{"compound": "surface reaction ZrF4* + AlCl3* → AlCl3F* + ZrF3* on Al-terminated D0_23-ZrAl3(110)", "method": "optB88-vdW//rev-vdW-DF2", "remark": "this method puts whole depositions too far uphill", "energy of reaction with all species adsorbed separately [eV]": 0.92}
{"compound": "alpha-quartz germanium(IV) oxide", "system": "Al–vacancy complex (AlGe–VO), charge +1, atom: O with 3 Ge at 1.85 to 2.01 Å, 2.0 Å from the defect", "method": "r2SCAN ΔSCF", "remark": "such values missed their lab check", "O 1s core-level shift relative to the perfect crystal [eV]": 1.65, "initial-state component of the oxygen 1s XPS chemical shift, referenced to the defect-free host [eV]": 2.01, "final-state term of the O 1s CLS (referenced to the defect-free bulk) [eV]": -0.36}
{"compound": "molybdenum mononitride", "space_group": "Pnma", "system": "Mo-site Rh (RhMo)", "method": "r2SCAN", "remark": "not checked against measurements; the perfect host can distort, which makes this less sure", "heat of solution of rhodium (references: bulk Rh and bulk Mo) [eV]": 2.48}
{"compound": "β-Si3N4(0001) carrying 6.0 Si–H/nm² and 6.0 NH/nm²", "system": "one impact of a neutral 25 eV Ar atom, normal-incidence trajectory, lateral offset 0.10 Å from H (0.6 Å above top) and 0.53 Å from N (0.2 Å below top), T = 0 K", "method": "RPBE molecular dynamics", "remark": "not checked against measurements; one trajectory, not a mean", "outgoing kinetic energy of the scattered argon projectile [eV]": 4.54, "E_f/Ei of the scattered Ar [%]": 18.2}
{"compound": "reaction Al(C2H5)(Cp)* → Al(Cp)* + C2H5* on Al-terminated Ni2Al3(10-11)", "method": "rev-vdW-DF2", "remark": "the barrier may be far too high, as the path may not begin at the reactant's lowest pose", "dTS(Al-C), breaking bond [Å]": 3.54, "abs(ν_imag) at the TS, rigid slab [cm-1]": 74, "ZPVE correction to the forward barrier height [eV]": -0.06}
{"compound": "gaseous Cr(CO)5(NCMe)", "system": "name: (acetonitrile)pentacarbonylchromium", "method": "binary-encounter-Bethe (BEB) theory on G0W0 levels//ωB97X-D3(BJ)", "remark": "not checked against measurements", "maximum total ionisation cross section by electron impact [Å²]": 26.8, "electron energy at which the ionization cross section peaks [eV]": 89}
{"compound": "gaseous Ge(OH)(iPr-amd)⁻", "system": "doublet, rearranged, anion of: (N,N'-diisopropylacetamidinato)(hydroxo)germanium", "method": "ωB97X-D3(BJ)", "remark": "the ion is at best metastable", "zero-point vibrational energy [eV]": 7.004}
{"compound": "tantalum(IV) carbide", "space_group": "Fm-3m", "system": "random substitution of tantalum by molybdenum, 12.0 defects per 100 lattice sites, i.e. 24% of the Ta sublattice", "method": "PBEsol", "typical nearest-neighbor distance d(Mo–Mo) [Å]": 2.91, "typical distance d(Mo–Ta) to the closest Ta atom [Å]": 3.01, "typical distance d(Mo–C) to the closest C atom [Å]": 2.14, "typical nearest-neighbor distance d(Ta–Ta) [Å]": 3.09, "typical distance d(Ta–C) to the closest C atom [Å]": 2.18, "typical nearest-neighbor distance d(C–C) [Å]": 3.09}
{"compound": "Ru(10-10) with 1.1 Cl per nm² on its terrace", "system": "etch step *RuCl2 + *Cl → RuCl3(g) (the Ru is an adatom, and takes Cl from the terrace), 0.92 nm² cell", "method": "r2SCAN+rVV10", "remark": "its electronic state is in doubt; r2SCAN+rVV10's magnetism here may be an artefact", "zero-point correction to the activation barrier [eV]": -0.01}
{"compound": "indium zinc oxide (amorphous, 5 In per 1 Zn)", "system": "O atom (bonded to 3 In at 2.18 to 2.26 Å), defect-free, melt-quenched sample 4", "method": "r2SCAN with semicore states", "remark": "such values missed their lab check; a learned potential made the glass", "C_Q (e²qQ/h) of ¹⁷O [MHz]": 2.15}
{"compound": "monoclinic hafnium(IV) oxide", "system": "N–N complex (NO–NO), O sites with 3 Hf ligands, mean bond length 2.08 Å, and 3 Hf ligands, mean bond length 2.08 Å, net spin moment 1 μB when the charge is +1 and 0 μB when it is 0", "method": "r2SCAN", "remark": "it has rearranged away from the named sites; one charge is never the lowest (negative U); such barriers missed their lab check, and real ones can be far lower", "classical thermal barrier for electron capture from the 1D configuration-coordinate model, starting charge state +1 [eV]": 0.78, "activation barrier for capture of an electron at charge +1, Marcus model [eV]": 0.24}
{"compound": "Ca migration along the fcc Rh Σ11 (113)[1-10] symmetric tilt GB", "method": "r2SCAN", "remark": "this method missed its lab check", "energy of substitutional Ca above the most favourable Ca configuration there [eV]": 0.06, "E(Ca_Rh + V_Rh pair) − E(most stable Ca state there) [eV]": 0.00}
{"compound": "extra C atom at an interstitial site near the amorphous Al2O3/amorphous InGaZn4O7 interface", "system": "1.3 Å into the amorphous Al2O3 from interface 2, bonded to 2 O + 1 Zn at charge +2, bonded to 1 Al + 1 In + 2 O at charge 0", "method": "HISS", "remark": "one site in one model; includes a wider rearrangement of the stack; not converged with the cell's size; its depth differs with its charge; the same calculation in HSE06 missed its lab check", "effective U for charge state +1 [eV]": -0.53}
{"compound": "the reaction Ni(iPr-dad)* → Ni* + iPr-dad* on Ni/Si-terminated NiSi(111)", "system": "iPr-dad: 1,4-diisopropyl-1,4-diazabutadiene", "method": "harmonic transition-state theory on r2SCAN+rVV10//rev-vdW-DF2", "remark": "the same calculation in rev-vdW-DF2 missed its lab check on barriers; the surface itself rearranges; the saddle has no imaginary mode on a rigid slab", "log10 of the backward rate constant in site⁻¹ s⁻¹ at 300 °C and unit coverages": -1.4}
{"compound": "As2Se3", "space_group": "C2/m", "system": "Ir on As's site, on the 4i site with 6 Se neighbours at a mean 2.68 Å", "method": "DD-RSH-CAM", "remark": "this charge state isn't settled", "closest iridium–selenium distance, charge state 0 [Å]": 2.46, "off-center distance of the Ir dopant, charge state 0 [Å]": 0.19, "closest iridium–selenium distance, charge state -2 [Å]": 2.47, "off-center distance of the Ir dopant, charge state -2 [Å]": 0.25}
{"compound": "(110) superlattice composed of the perovskites SrTiO3 and SrHfO3", "system": "period of 1 + 3 cation layers, stress-free P21 structure, a ≤ b in pseudocubic notation", "method": "LDA", "remark": "not checked against measurements; omits the quantum motion that keeps real SrTiO3 non-polar", "average polar shift of Ti in the a direction [Å]": 0.000, "mean polar off-centring of titanium along the b axis [Å]": 0.000, "average polar displacement of Ti along c [Å]": 0.153}
{"compound": "La/V co-substituted Pca2₁ HfO2 (La on 3.12% of cation sites, V on 3.12% of cation sites)", "system": "cell relaxed to zero stress, single Hf30LaVO64 SQS, lowest-energy polarization inversion path found with no imposed uniformity, 32 f.u.", "method": "r2SCAN+rVV10", "cell volume per cation at the saddle point [Å³]": 33.66, "calculated band-gap energy (at the transition state) [eV]": 2.61}
{"compound": "monoclinic zirconium(IV) oxide", "system": "C–Si complex (CO–SiZr), charge +1, spin 1/2, on the O site with 4 Zr at a mean 2.21 Å, about C1 symmetry, nucleus: C with 1 O at 1.43 Å, 1 Si at 1.86 Å and 2 Zr at 2.38 to 2.79 Å, part of the defect and with the most spin", "method": "r2SCAN on HSE06 geometries", "remark": "this charge is never the stable one; in a test radical the isotropic part was over 25% off the all-electron value", "isotropic ¹³C hyperfine coupling constant [MHz]": 167, "¹³C anisotropic hyperfine parameter b (A∥ = a + 2b) [MHz]": 69.7}
{"compound": "cluster of 6 Mg atoms on a MoTe2 monolayer", "system": "unreacted adsorbed state", "method": "r2SCAN+rVV10", "remark": "this method missed its lab check", "ΔE(upright or heaped − flat-lying) [eV]": 0.00}
{"compound": "bare GaAs(110) surface", "system": "C atom (in C4H10Ga; bonded to 2 H, C and Ga; one of 2 alike) of reacted GaEt3 (split into C4H10Ga (on As) and C2H5 (on Ga)), surface coverage 0.74 nm⁻²", "method": "HSE06 ΔSCF on r2SCAN+rVV10 geometries", "remark": "its lab check passed, but had no case like this; other products may be lower", "binding energy Eb of the carbon 1s level with respect to the vacuum level of the surface without adsorbates (calibrated to one measured line) [eV]": 288.83}
{"compound": "shorted FeCAP made of (001)-oriented Pca21 Hf0.5Zr0.5O2 and Mo(110) electrodes", "system": "8 cation planes thick, ordered alloy, bcc Mo strained to fit the film, abrupt single-domain model, polarization counted from cubic fluorite, with 1 O added for each outermost cation at its top interface, polarized toward the top interface", "method": "PBEsol on r2SCAN+rVV10 geometries", "remark": "not checked against measurements", "change in the top electron barrier on going from the stoichiometric to the off-stoichiometric interface [eV]": 0.07}
{"compound": "F penetration into Pd(111)", "system": "the most weakly bound atom of an adsorbed layer of 5.0 F atoms/nm² (3 per cell), with the others left on the surface, from its most stable site on the surface to that 2.15 to 4.3 Å deep", "method": "rev-vdW-DF2 + harmonic transition-state theory", "remark": "not checked against measurements; the saddle leads to a state with a displaced host atom", "rate constant at 200 °C expressed as log₁₀(k/s⁻¹)": -22.0, "rate constant at 300 °C expressed as log₁₀(k/s⁻¹)": -16.0, "rate constant at 400 °C expressed as log₁₀(k/s⁻¹)": -11.7}
{"compound": "Co diffusion along the Si-terminated 3C-SiC(111)/Cu(111) coincidence interface", "system": "lattices matched 13:9 by surface cells, in-plane rotation 13.9°, SiC lattice strained to fit by -1.4% and -1.4%", "method": "RPBE", "remark": "the same calculation in r2SCAN missed its lab check; an idealized interface", "Q along [-101] (formation + migration) [eV]": 1.83, "Q along [1-21] (formation + migration) [eV]": 1.83, "activation energy in the easiest direction minus the bulk value [eV]": -0.01, "activation energy in the easiest direction minus the bulk value, plus the segregation energy [eV]": -0.41}
{"compound": "homogeneous gas-phase protolytic reaction between TiF4 and CH3CH2OH producing Ti(CH3CH2O)F3 and HF", "method": "PW6B95-D3(BJ)//ωB97X-D3(BJ)", "remark": "the same calculation in ωB97M-V missed its lab check on activation energies", "activation enthalpy at 298 K relative to the separated reactants on the singlet surface [kJ mol⁻¹]": 16.6}
{"compound": "single Ca atom on freestanding 1T-HfSe2 monolayer with two Se vacancies at nearest sites on opposite faces", "system": "where the adatom comes to rest", "method": "r2SCAN+rVV10", "QB(Ca) [e]": 1.37, "nearest-neighbor Ca–Se distance [Å]": 2.79, "nearest-neighbor Ca–Hf distance [Å]": 3.37}
{"compound": "one Pt adatom on strained Au(111) (εxx = εyy = +3%)", "method": "r2SCAN+rVV10", "d_min(adatom–Au) at the saddle point of the lowest-energy hopping path [Å]": 2.54, "adatom height at the transition state of the easiest hop, relative to the clean surface's outermost atom [Å]": 1.62, "q_Bader at the saddle point of the easiest hop [e]": -0.16, "absolute value of the Hirshfeld-projected spin moment on the adatom, easiest-hop TS [μB]": 0.00}
{"compound": "SiO2(101) (α-cristobalite, 4.9 single silanols/nm²)", "system": "band of the bend of OH bonded to Si (mixed with the Si-O stretch of OH bonded to Si; motion of the slab's own bonds; the lower in wavenumber of 2 such; one mode per cell) at the reacting site before the step Hf-O-H* + ZnEt2 → Hf-O-ZnEt* + C2H6 (earlier: HfCl4 binds at O-H and loses Cl as HCl, then H2O replaces the grafted group's Cl with OH, releasing HCl (three times)), lateral cell size 1.6 nm²", "method": "PBEsol", "remark": "such values missed their lab check in r2SCAN+rVV10", "ν̃_harm [cm-1]": 886}
{"compound": "α-calcium difluoride", "system": "Au interstitial defect (Au_i)", "method": "r2SCAN", "remark": "the guest may have taken a host atom's site", "closest gold–fluorine distance, charge state +3 [Å]": 1.93, "closest gold–fluorine distance, charge state +2 [Å]": 2.08, "closest gold–calcium distance, charge state -1 [Å]": 2.55}
{"compound": "amorphous In-Ga-Zn oxide (In:Ga:Zn = 4:1:1)", "system": "O atom (bonded to 3 In and 1 Zn; 3.07 Å from the defect) at interstitial H (charge -1; as H on metal; nearest metals Zn at 1.7 Å, In at 1.9 Å, In at 3.1 Å, Zn at 3.2 Å and In at 3.2 Å)", "method": "r2SCAN", "remark": "such values missed their lab check; a learned potential made the glass; usually not the lowest form at this charge", "C_Q (e²qQ/h) of ¹⁷O [MHz]": -2.86, "electric field gradient asymmetry parameter": 0.32}
{"compound": "adjacent Nb-on-Mo and P-on-S substitution pair in suspended monolayer 2H-MoS2", "method": "r2SCAN+rVV10", "remark": "not checked against measurements", "association energy (energy released on pairing) for neutral pair from neutral constituents [eV]": -0.03}
{"compound": "the gas-phase ion-pair formation e⁻ + ScCl3(thf) → ScCl3⁻ + THF⁺ + e⁻", "system": "thf: tetrahydrofuran", "method": "ωB97M-V//ωB97X-D3(BJ)", "remark": "not checked against measurements", "thermochemical threshold Eth(0 K) [eV]": 8.97}
{"compound": "gallium zinc oxide (amorphous, 1 Ga per 1 Zn)", "system": "Ga atom (neighbours O at 1.82, 1.85 and 1.86 Å; H at 1.65 Å; nearest metal Zn at 3.03 Å; 1.65 Å from the defect) at an O vacancy holding one H (charge +1; as H on metal; the missing O was bonded to 2 Ga and 1 Zn; nearest metals Zn at 1.9 Å, Ga at 2.0 Å, Ga at 3.1 Å, Zn at 3.3 Å and Zn at 3.5 Å)", "method": "r2SCAN", "remark": "not checked against measurements; a learned potential made the glass; without the cell's charged background, about 0.2 eV higher per unit of positive charge; with the core hole its sign may differ", "initial-state Ga 1s core-level shift (CLS) from the mean Ga binding energy in the defect-free film [eV]": 0.32, "initial-state Ga 1s core-level binding energy shift relative to the same atom in the defect-free structure [eV]": 0.26}